Formula	Method	Remark	Electron barrier [eV]	Hole barrier [eV]
O-terminated diamond(111) with a RhGa overlayer	r2SCAN with HSE06 band edges	this method failed its lab check	4.30	1.00